Calculated properties

Within r2SCAN with HSE06 band edges, Ta on Al's site in CuAu-ordered GaAlAs2 (P-4m2) (an ordered alloy) is found to have a ZPL (e⁻ capture at q = +1) of 1.01 eV, a lattice reorganization energy λ (e⁻ capture, initial q = +1) of 0.10 eV and a full width at half maximum of the emission band at 300 K for electron capture at charge +1 of 0.17 eV.
Within r2SCAN ΔSCF on r2SCAN+rVV10 geometries, an N atom (in C4H14HfN3; bonded to 2 C and Hf; one of 2 alike) of the adsorbed product of the step O-Hf(C5H5)(NMe2)2* + NH3 → O-Hf(NH2)(NMe2)2* + CpH (earlier: HfCp(NMe2)3 binds at O-H and loses NMe2 as HNMe2) on α-cristobalite SiO2(101) with 4.9 single silanols per nm² (coverage 0.61 per nm²) (remark: its lab check passed, but had no case like this; the product may have lower forms) is found to have a BE(N 1s) relative to E_vac of the surface prior to adsorption (single-line experimental calibration) of 403.03 eV.
Within scalar-relativistic PBE0, an isolated pair of neutral Ag and W atoms (lowest electronic state found, head-on collision, by centre-of-mass energy) (remark: not checked against measurements; lacks spin-orbit coupling, which matters here) is found to have a distance of closest approach r0 at E = 1 eV of 2.063 angstrom, a distance of closest approach r0 at E = 3 eV of 1.935 angstrom, a distance of closest approach r0 at E = 10 eV of 1.715 angstrom, a distance of closest approach r0 at E = 30 eV of 1.473 angstrom and a distance of closest approach r0 at E = 100 eV of 1.198 angstrom.
Within RPBE//r2SCAN+rVV10, the etch step (*N)3Si(NH2) + HF(g) → (*N)3SiF + NH3(g) (HF replacing NH2) on (10-10) face of beta-Si3N4 carrying 4.5 NH2 and 4.5 NH groups per square nanometer (in-plane cell area of 1.32 nm²) (remark: r2SCAN+rVV10 missed its lab check on barriers; a higher saddle may lie on the way; the saddle covers only a later part of the step; the saddle covers only part of the step) is found to have an activation energy of the reverse reaction starting from the adsorbed products of 1.89 eV.
Within LC-ωPBE-D3(BJ)/SMD//B3LYP-D4, Si–Cl bond cleavage by HF2⁻ in aqueous solution in the Si(OSiH3)3-Cl cluster model of SiO2 with residual Cl (3 added explicit waters, c(etchant) = 1 mol/L, along the associative path) (remark: this method missed its lab check) is found to have a free energy of the pre-reaction complex with respect to the isolated reactants at 25 °C of 40.8 kJ mol⁻¹, a ΔG_TS1 relative to the sum of the isolated reactants (Si–F bond making, T = 25 °C) of 49.7 kJ mol⁻¹, a Gibbs free energy change for forming the intermediate adduct from the separated reactants at 25 °C of 19.9 kJ mol⁻¹, a ΔG‡(TS2) with respect to the separated reactants for Si–Cl bond scission at 25 °C of 31.4 kJ mol⁻¹ and a relative Gibbs energy of the post-reaction complex (25 °C, separated reactants as zero) of -32.5 kJ mol⁻¹.
Si substituting for In complexed with a native O interstitial in bixbyite In2O3 (charge +2, spin 1/2, on the In site with 6 O at a mean 2.19 Å, about C1 symmetry, nucleus: In with 6 O at 2.11 to 2.21 Å, 4.47 Å from the atom with the most spin) was studied in hybrid DFT (HSE06), where its indium-115 quadrupole coupling constant eQV_zz/h equals 134 MHz, its electric field gradient asymmetry parameter equals 0.75, its net spin within the atom's Voronoi cell equals 0.001 electrons, its local s-channel spin population (PAW-sphere projection) equals -0.001 electrons and its d contribution to the site's PAW-sphere spin magnetisation equals 0.001 electrons.
the aqueous cleavage of the Si-O bond of Si(OH)2F-OSiH3 (a cluster model of SiO2) by OH⁻ (2 further explicit waters, etchant at 1 mol/L, associative path) was studied in ωB97M-V/C-PCM//B3LYP-D4 (remark: this method missed its lab check; the change with temperature is unreliable), where its common logarithm of the transition-state theory (TST) rate per bond per second in 1 molar etchant at 80 °C equals 5.1.
Cu (Fm-3m) (relaxed [100] tensile loading at a fixed hydrostatic pressure of −2 GPa, stress and strain measured from equilibrium at that pressure) was studied in DFT (r2SCAN), where its ρv² of the slowest elastic wave at 10% elongation equals -1.5 GPa.
Sb substituting for Zr in rock-salt ZrN was studied in DFT-PBEsol (remark: not checked against measurements), where its formation energy relative to the unstrained crystal at -1.5% hydrostatic volume strain equals 133 meV, its formation energy relative to the unstrained crystal at +1.5% hydrostatic volume strain equals -134 meV, its change in defect formation energy at -2% biaxial strain in the (001) plane equals 280 meV, its change in defect formation energy at +2% biaxial strain in the (001) plane equals -292 meV, its change in defect formation energy at -1% strain under uniaxial stress along [100] equals 59 meV and its change in defect formation energy at +1% strain under uniaxial stress along [100] equals -61 meV.
An F atom (bonded to C, and to Ru of the surface) of intact adsorbed CF3 on bare RuAl(110) (coverage 1.00 per nm²) was studied in r2SCAN+rVV10 (remark: at best metastable, as a reacted form is lower), where its F–C bond length equals 1.45 angstrom, its bond length between adsorbate F and surface Ru equals 2.37 angstrom and its Δz above the uppermost heavy atom of the adsorbate-free surface equals 2.3 angstrom.
one Ta atom on a free-standing octahedral (1T) SnS2 monolayer missing one S atom from the upper face and a nearest S atom from the lower face was studied in HSE06+rVV10 on r2SCAN+rVV10 geometries (remark: the same calculation in r2SCAN+rVV10 missed its lab check), where its ETS − E_free atom for penetration through the sheet equals -6.41 eV and its energy difference between the penetration transition state and an adatom on the pristine sheet, positive if the transition state is higher equals 0.58 eV.
Li/In co-doped rocksalt ZnO with 8.33% Li and 8.33% In on the cation sites (cell and ions relaxed to zero stress, single Zn40Li4In4O48 SQS cell) was studied in DFT-PBEsol (remark: not checked against measurements), where its unit-cell edge length a equals 4.290 angstrom.
Within DFT-PBEsol, C atoms randomly occupying interstitial sites in CoSi (P2_13) (6.2 defects per 100 lattice sites) (remark: the interstitials may not be on their most stable site; a cell changed shape, which a film might not allow; not fully relaxed) is found to have a typical C–C nearest-neighbor distance of 2.82 angstrom, a typical nearest-neighbor distance from C to Co of 1.89 angstrom, a typical nearest-neighbor distance from C to Si of 1.89 angstrom, a typical Co–Co nearest-neighbor distance of 2.64 angstrom, a typical nearest-neighbor distance from Co to Si of 2.29 angstrom and a typical Si–Si nearest-neighbor distance of 2.65 angstrom.
CHFCl2⁻(g, loosely bound complex) → CHFCl(g) + Cl⁻(g) was studied in ωB97M-V//ωB97X-D3(BJ) (remark: not checked against measurements), where its D(0 K) equals 0.57 eV.
wurtzite AlN with 41.7% Sc on the cation sublattice (single-domain, fully relaxed Al28Sc20N48 supercell, one special quasi-random structure) was studied in hybrid DFT (HSE06) (remark: uncertain, as one strain is very soft; functionals disagree widely), where its d33 equals 39.9 pm/V.
A surface Zr atom (bonded to 6 O, and to O of the adsorbate; 1.3 Å below the adsorbate-free surface's top heavy atom) beside the adsorbed product of the step O-Zr(C5H5)(NMe2)2* + H2O → O-Zr(C5H5)(NMe2)(OH)* + HNMe2 (earlier: ZrCp(NMe2)3 binds at O-H and loses NMe2 as HNMe2) on OH-terminated m-ZrO2(-111) (4.5 bridging OH nm⁻²) (coverage = 0.75/nm2) was studied in r2SCAN ΔSCF on r2SCAN+rVV10 geometries (remark: its lab check passed, but had no case like this; its calibration, in a metal, may not carry over; the product may have lower forms; less sure for a transition metal in a compound), where its BE(Zr 3d5/2) relative to E_vac of the surface prior to adsorption (single-line experimental calibration) equals 186.39 eV.
Within r2SCAN+rVV10, the S adatom on Ru(0001) with 1 ML of fcc-site H (adsorbate loading of 0.99 per nm²) (remark: not checked against measurements) is found to have a binding energy to the surface (negative if bound) of -4.34 eV.
Within hybrid DFT (HSE06), interstitial O in a metal/insulator/metal stack of amorphous HfO2 between W(110) electrodes, with 6.2 more O per nm² (N = 8.8×10¹³ cm⁻², 1.3 Å from the electrode's outermost plane at interface 1) (remark: one site in one model; includes a wider rearrangement of the stack; only its sign was checked against measurements) is found to have a change in n-type Schottky barrier height, ΔSBH_n (positive with rising EWF) of -0.05 eV.
Within DFT-PBEsol, Ge (Fd-3m) (under a constant hydrostatic pressure of 4 GPa, in tension along [111], other stresses relaxed, stress and strain counted from the hydrostatic state) is found to have a true stress at 1% elongation of 1.56 GPa, a true stress at 2.5% elongation of 3.82 GPa, a true stress at 5% elongation of 7.24 GPa, a true stress at 7.5% elongation of 10.3 GPa, a true stress at 10% elongation of 12.9 GPa and a true stress at 12.5% elongation of 14.7 GPa.
Within r2SCAN+rVV10, the reaction Si-N + H2S → Si-SH + H-N of one molecule with one Si-N bond in Si36N22C28H54 model of a-SiCN:H at 39 at% H (for a single Si–N bond of 1.73 Å chosen as representative, the attacked Si having 2 N and 2 C nearest neighbours and the leaving N having 1 H and 2 Si, at 121° and 123° to the bond) (remark: this method missed its lab check on reaction energies; the glass is a bond-switching model; the attacked bond doesn't fully break) is found to have a ΔrE relative to the infinitely separated molecule and glass, negative if exoergic of 0.84 eV.
the 7-cation-layer α-Ga2O3(01-12) slab (corundum, R-3c) in vacuum (indices based on a 5.0 × 5.0 × 13.4 Å unit cell, bare surfaces) was studied in one-shot HSE06 on r2SCAN+rVV10 orbitals and geometries (remark: not checked against measurements; the k-mesh can miss a band edge), where its ionization potential (IP) at the face with the higher vacuum level equals 8.46 eV, its ionization energy (IE) on the side with the lower vacuum energy equals 7.14 eV, its EA (higher-vacuum-level surface) equals 4.98 eV, its electron affinity (E_vac − EC), lower-E_vac surface equals 3.66 eV and its computed energy band gap (counting any surface states) equals 3.5 eV.
Within ωB97M-V//ωB97X-D3(BJ), gaseous ZnCl(AsH3) (name: (arsine)chlorozinc) (remark: not checked against measurements) is found to have an adiabatic electron affinity EA_ad (anion fragments into a weakly bound complex) of 2.18 eV.
the gas-phase protolysis Ru(EtCp)2 + N2H4 → Ru(NH2NH)(EtCp) + EtCpH (EtCpH: 1-ethylcyclopentadiene) was studied in PBE0-D3(BJ)//ωB97X-D3(BJ) (remark: the same calculation in ωB97M-V missed its lab check on activation energies; the saddle lies below the separated products; part of the path wasn't followed, so the barrier may be higher), where its activation enthalpy at 298 K relative to the separated reactants on the singlet surface equals 179.2 kJ mol⁻¹.
Within r2SCAN+rVV10, the reaction Hf-N + H2O → Hf-OH + H-N of one molecule with one Hf-N bond in amorphous Hf2Si2O5N2 (at one 2.08 Å bond picked for a low transition state and for a low product, with the attacked Hf bonded to 3 N and 2 O, and the leaving N to 1 Si and 2 Hf at angles of 97° and 117° to the bond) (remark: this method missed its lab check on reaction energies; a learned potential made the glass; other bonds change too; the search is unsure in glasses with a metal; the attacked bond doesn't fully break) is found to have a Gibbs energy of reaction ΔrG (25 °C, all partial pressures 1 bar) of -1.20 eV, a Gibbs energy of reaction ΔrG (400 °C, all partial pressures 1 bar) of -0.54 eV and a Gibbs energy of reaction ΔrG (900 °C, all partial pressures 1 bar) of 0.29 eV.
Within ωB97M-V//ωB97X-D3(BJ), the B⁺ + SiH3⁻ ion-pair channel in electron collisions with gas-phase B(SiH3) (remark: not checked against measurements; a structure keeps a stray imaginary mode) is found to have a minimum energy thermochemically required for the reaction at 0 K of 9.38 eV.
The reaction SiH4(g) → SiH3* + H* (dissociative adsorption; SiH3 goes to the Ga adatom and H to the Ga rest atom) at an adatom and the nearest rest atom (bare Ga and bare Ga) on GaN (0001) surface, 2×2, Ga adatoms, otherwise adsorbate-free (surface supercell of 1.05 nm²) was studied in rev-vdW-DF2//r2SCAN+rVV10 (remark: not checked against measurements; other bonds change too; the product isn't quite the equation's), where its E_rxn (product vs. separated reactants) equals -1.18 eV.
A Zn atom (bonded to 4 O; 2.63 Å from the defect) at interstitial H (charge -1; as a hydroxyl; nearest metals Zn at 2.5 Å, Ga at 2.5 Å, In at 2.6 Å, Zn at 2.6 Å and Zn at 2.9 Å) in amorphous indium gallium zinc oxide with an atomic ratio of In:Ga:Zn = 1:3:6 was studied in HSE06 on r2SCAN geometries (remark: such values missed their lab check; a learned potential made the glass; metals trap two of the electrons, and in HSE06 such forms are almost never as stable as charge +1; includes a lasting rearrangement of the glass), where its C_Q(⁶⁷Zn) equals 20.6 MHz.
Within DFT (r2SCAN), an In atom (neighbours O at 2.05, 2.12, 2.14, 2.19, 2.42 and 2.52 Å; nearest metal Ga at 2.95 Å; 4.65 Å from the defect) at an O vacancy (charge +1; the missing O was bonded to 3 Ga; nearest metals Ga at 1.7 Å, Ga at 1.8 Å, Ga at 2.3 Å, Ga at 2.7 Å and Ga at 3.4 Å) in amorphous In-Ga oxide (In:Ga = 1:5) (remark: a learned potential made the glass; the structure isn't a minimum in HSE06; this form is never the stable one in HSE06) is found to have a l = 0 component of the spin population in the atom's PAW augmentation sphere of 0.002 electrons, a p component of the local spin magnetization in the PAW sphere of 0.003 electrons and a net spin of d character in the atom's projector augmented-wave sphere of 0.002 electrons.
Within transition-state theory on RPBE with rev-vdW-DF2's prefactor, a single Au adatom on clean tetragonal W2N(001) (β-Mo2N structure) (remark: the same calculation in r2SCAN+rVV10 missed its lab check on barriers; the surface is metastable, as it has a lower form) is found to have an adatom hop rate per path along the easy diffusion direction at 25 °C of 450 s⁻¹, an adatom hop rate per path along the easy diffusion direction at 100 °C of 41000 s⁻¹, an adatom hop rate per path along the easy diffusion direction at 250 °C of 7.1e+06 s⁻¹ and an adatom hop rate per path along the easy diffusion direction at 400 °C of 1.2e+08 s⁻¹.
Within HSE06 on r2SCAN+rVV10 geometries, wurtzite AlN with In on 16.7% of the cation sites, with the dopants confined to every second basal plane (stress-free, Al40In8N48 cell, uniform polarization reversal through the layered hexagonal structure) is found to have a computed energy band gap (at the transition state) of 3.5 eV.
A Cl atom (bonded to Al, and to Si of the surface; one of 2 alike) of intact adsorbed AlCl3 on adsorbate-free (111) surface of CoSi2 with Si/Co/Si as its top three atomic layers (coverage = 0.91/nm2) was studied in PBEsol ΔSCF on r2SCAN+rVV10 geometries (remark: not checked against measurements), where its chemical shift of the chlorine 2p3/2 binding energy relative to chlorine bonded to aluminum in AlCl3 vapour, corrected by adding the work function of the adsorbate-free surface equals -2.18 eV.
Within one-shot HSE06 on r2SCAN+rVV10 orbitals and geometries, a free-standing (110) film of 6 cation layers cut from tetragonal (P42/nmc) Hf0.5Zr0.5O2 (indexed on a 3.6 × 3.6 × 5.2 Å cell, Hf and Zr in alternate planes, at +3% biaxial strain, bare, held to its symmetry) (remark: not checked against measurements; keeps its phase only while its symmetry is held; the k-mesh can miss a band edge) is found to have an average ionization potential of the two surfaces of 7.80 eV, a mean of the top- and bottom-surface EAs of 3.06 eV and a computed energy band gap (counting any surface states) of 4.7 eV.